Calculated properties

When Ta2MnFe5B2 (P4/mbm) is calculated with DFT (r2SCAN), the mean Bader charge (Ta) is 1.30 e, the mean Bader charge (Mn) is 0.27 e, the mean Bader charge (Fe) is -0.24 e and the mean Bader charge (B) is -0.83 e. When Ru₅NiNb₆ (C2/m) is calculated with DFT (r2SCAN), the mean Bader charge (Nb) is 1.06 e, the mean Bader charge (Ni) is -0.77 e and the mean Bader charge (Ru) is -1.12 e. When Ga₂Ba₃As₄ (C2/c) is calculated with r2SCAN+rVV10, the mean Bader charge (Ba) is 1.34 e, the mean Bader charge (Ga) is 0.61 e and the mean Bader charge (As) is -1.31 e. When Rb2CuClF3 (Aea2) is calculated with r2SCAN+U, the mean Bader charge (Rb) is 0.89 e, the mean Bader charge (Cu) is 1.31 e, the mean Bader charge (Cl) is -0.73 e and the mean Bader charge (F) is -0.79 e. When Cs4TlBr6 (R-3) is calculated with r2SCAN+rVV10, the mean Bader charge (Cs) is 0.84 e, the mean Bader charge (Tl) is 0.88 e and the mean Bader charge (Br) is -0.71 e. We ran r2SCAN+rVV10 on AgRb₅As₂ (P6₃/mmc) and found that its mean Bader charge (Rb) is 0.70 e, its mean Bader charge (Ag) is -0.43 e and its mean Bader charge (As) is -1.53 e. When indium(II) bromide (InBr₂) (Pnna) is calculated with r2SCAN+rVV10, the mean Bader charge (In) is 1.11 e and the mean Bader charge (Br) is -0.56 e. We ran r2SCAN+rVV10 on C8H13Br2NO4 (P21) and found that its mean Bader charge (C) is 0.28 e, its mean Bader charge (H) is 0.07 e, its mean Bader charge (O) is -0.81 e, its mean Bader charge (N) is 0.47 e and its mean Bader charge (Br) is -0.16 e. We ran DFT (r2SCAN) on Zn₁₁CoMg (C2/m) and found that its mean Bader charge (Mg) is 1.62 e, its mean Bader charge (Co) is -0.42 e and its mean Bader charge (Zn) is -0.11 e. We ran DFT (r2SCAN) on ZrHf₆Mg (Amm2) and found that its mean Bader charge (Mg) is 1.46 e, its mean Bader charge (Hf) is -0.29 e and its mean Bader charge (Zr) is 0.31 e. We ran DFT (r2SCAN) on CoNbB (P6̄2m) and found that its mean Bader charge (Nb) is 1.37 e, its mean Bader charge (Co) is -0.23 e and its mean Bader charge (B) is -1.14 e. When Cu₂CaSr₂ (P4/mbm) is calculated with DFT (r2SCAN), the mean Bader charge (Sr) is 1.17 e, the mean Bader charge (Ca) is 0.61 e and the mean Bader charge (Cu) is -1.48 e. When AgLuBaTe₃ (Cmcm) is calculated with r2SCAN+rVV10, the mean Bader charge (Ag) is 0.00 e, the mean Bader charge (Ba) is 1.41 e, the mean Bader charge (Lu) is 1.83 e and the mean Bader charge (Te) is -1.08 e. When Ba3YRu2O9 (P63/mmc) is calculated with DFT (r2SCAN), the mean Bader charge (Ba) is 1.61 e, the mean Bader charge (Y) is 2.19 e, the mean Bader charge (Ru) is 1.94 e and the mean Bader charge (O) is -1.21 e. We ran DFT (r2SCAN) on Al₂Pd₃Li₃ (R3m) and found that its mean Bader charge (Li) is 0.84 e, its mean Bader charge (Pd) is -1.75 e and its mean Bader charge (Al) is 1.37 e. We ran r2SCAN+rVV10 on Zn₂NaCs₃Cl₈ (P3̄m1) and found that its mean Bader charge (Cs) is 0.88 e, its mean Bader charge (Na) is 0.88 e, its mean Bader charge (Zn) is 1.17 e and its mean Bader charge (Cl) is -0.73 e. When Mg2Ni3O8 (P63mc) is calculated with r2SCAN+U, the mean Bader charge (Mg) is 1.76 e, the mean Bader charge (Ni) is 1.56 e and the mean Bader charge (O) is -1.03 e. When Pd₃ScBa₂Sb₄ (P4̄m2) is calculated with r2SCAN+rVV10, the mean Bader charge (Ba) is 1.28 e, the mean Bader charge (Sc) is 1.51 e, the mean Bader charge (Pd) is -0.69 e and the mean Bader charge (Sb) is -0.50 e. When RhSb2 (P21/c) is calculated with DFT (r2SCAN), the mean Bader charge (Rh) is -0.58 e and the mean Bader charge (Sb) is 0.29 e. When AgCs₂AsSe₄ (P1̄) is calculated with r2SCAN+rVV10, the mean Bader charge (Cs) is 0.80 e, the mean Bader charge (Ag) is 0.30 e, the mean Bader charge (As) is 0.66 e and the mean Bader charge (Se) is -0.64 e. When ScLa₂K₃S₆ (C2/m) is calculated with r2SCAN+rVV10, the mean Bader charge (K) is 0.80 e, the mean Bader charge (La) is 1.91 e, the mean Bader charge (Sc) is 1.91 e and the mean Bader charge (S) is -1.36 e. When Sn₄CoMn (I422) is calculated with DFT (r2SCAN), the mean Bader charge (Mn) is 0.26 e, the mean Bader charge (Co) is -0.31 e and the mean Bader charge (Sn) is 0.01 e. We ran DFT (r2SCAN) on Sc4Cu3Ag (Pmmm) and found that its mean Bader charge (Sc) is 1.51 e, its mean Bader charge (Cu) is -1.50 e and its mean Bader charge (Ag) is -1.54 e. We ran DFT (r2SCAN) on InPd₉Fe₂ (P4/mmm) and found that its mean Bader charge (Fe) is 0.85 e, its mean Bader charge (Pd) is -0.28 e and its mean Bader charge (In) is 0.83 e. We ran DFT (r2SCAN) on AuPd₆Zr (P4/mmm) and found that its mean Bader charge (Zr) is 1.84 e, its mean Bader charge (Pd) is -0.27 e and its mean Bader charge (Au) is -0.20 e. When TlV3O8 (P21/m) is calculated with DFT (r2SCAN), the mean Bader charge (Tl) is 0.90 e, the mean Bader charge (V) is 2.29 e and the mean Bader charge (O) is -0.97 e. When C2A (Ca₂Al₂O₅) (Fmmm) is calculated with DFT (r2SCAN), the mean Bader charge (Ca) is 1.58 e, the mean Bader charge (Al) is 2.57 e and the mean Bader charge (O) is -1.66 e. When C18H12CrN3O2 (P-1) is calculated with r2SCAN+rVV10, the mean Bader charge (N) is -1.15 e, the mean Bader charge (H) is 0.08 e, the mean Bader charge (Cr) is 1.81 e, the mean Bader charge (C) is 0.17 e and the mean Bader charge (O) is -1.20 e. When SrFe₂P₄O₁₄ (P1̄) is calculated with r2SCAN+U, the mean Bader charge (Sr) is 1.73 e, the mean Bader charge (Fe) is 2.07 e, the mean Bader charge (P) is 3.89 e and the mean Bader charge (O) is -1.53 e. When Zn₅Mg₆ (C2/m) is calculated with DFT (r2SCAN), the mean Bader charge (Mg) is 1.48 e and the mean Bader charge (Zn) is -1.78 e. We ran DFT (r2SCAN) on Sn₃AlPt₂Ca₂ (Cm) and found that its mean Bader charge (Ca) is 1.38 e, its mean Bader charge (Pt) is -2.09 e, its mean Bader charge (Al) is 1.48 e and its mean Bader charge (Sn) is -0.02 e. We ran r2SCAN+rVV10 on ZrPdSrTe₃ (P2₁/m) and found that its mean Bader charge (Sr) is 1.45 e, its mean Bader charge (Pd) is -0.39 e, its mean Bader charge (Zr) is 1.75 e and its mean Bader charge (Te) is -0.94 e.